Compound, Symmetry, Case, Method, Result
Ca₂₁Bi₈Br₁₈, "Fm-3m, cubic", -, r2SCAN meta-GGA, net magnetization 0.00 μB per atom
Ge₂Se₅, "I4₁/acd, tetragonal", -, r2SCAN+rVV10, mean atomic volume 30.1 A^3/atom
Ni₁₁Ir, "P4/mmm, tetragonal", "double counting: fixed, bands: r2scan, kelvin: 600", "r2SCAN+DMFT at 600 K with a fixed double counting, paramagnetic", DMFT gap in the paramagnetic phase 0.0 eV; largest instantaneous local magnetic moment along one axis from DMFT 1.03 μB
Cu2Be, Fd-3m, -, r2SCAN meta-GGA, mass density 7.28 g/cm³; energy relative to competing phases 76 meV per atom; crystal binding energy relative to isolated atoms 3.86 eV atom⁻¹; total DOS at the Fermi energy 0.25 per eV per atom
Al₃OF₇, "Cmcm, orthorhombic", -, r2SCAN meta-GGA, elastic shear modulus 62 GPa; Young's modulus E 152 GPa
CoMnO₂(BO₃), "P2₁/c, monoclinic", -, r2SCAN meta-GGA, mean atomic volume 8.3 A^3/atom
BaZnAs2O5, C2/c, -, r2SCAN meta-GGA, formation energy -1.88 eV atom⁻¹
CoFe2F8, C2/m, -, r2SCAN+U, mean atomic volume 13.1 A^3/atom
Co₅Al₄, "I4/mmm, tetragonal", -, r2SCAN meta-GGA, bulk modulus B 172 GPa
In₂CrTe₆, "P2/m, monoclinic", -, r2SCAN+rVV10, net magnetization 0.00 μB per atom
K₃AlF₆, "Fm-3m, cubic", -, r2SCAN meta-GGA, net magnetization 0.00 μB per atom
TiSiO4, I41/a, -, HSE06 hybrid DFT, calculated bandgap 4.16 eV
Ba(O₂)F, "Cmme, orthorhombic", -, r2SCAN meta-GGA, mass density 4.89 g/cm³; energy relative to competing phases 39 meV per atom; crystal binding energy relative to isolated atoms 4.47 eV atom⁻¹
LiFe4N4, P21/m, (001) surface, r2SCAN meta-GGA, γ_surf 0.99 J m-2
Cs2ScInF6, Fm-3m, -, derived from DFT (r2SCAN), r²SCAN bandgap before the G₀W₀ correction 4.36 eV
Co₂Sb₂O₅, "P2₁/c, monoclinic", -, r2SCAN+U+rVV10, formation energy -1.30 eV atom⁻¹